Computed values

Formula; Space group; System; expt.; Functional; Remark; Result
Ti2IrO5; C2/m; (100) surface, 9.6 Å film; -; r²SCAN; doubtful; spin polarisation near the Fermi level 27.17 %
AlMnNi6; No. 123; -; -; r²SCAN; -; "DOS within ~0.4 eV of EF 0.630 states/eV per atom; spin polarisation near the Fermi level -35.47 %; maximum spin magnetic moment on a single atom 3.600 μ_B"
Ga2Se3; No. 12; neutral native Se interstitial, 30-atom host supercell; undoped Ga2Se3 (phase not stated): band gap = 1.9 eV; HSE06+D3(BJ); -; "computed widest gap in the density of states around EF 0.986 eV; computed occupied-unoccupied gap 0.986 eV"
In2Mg6N(1 1 1) surface; No. 225; 5.1 Å slab; -; LDA; doubtful; DOS within ~0.2 eV of EF 0.455 states/eV per atom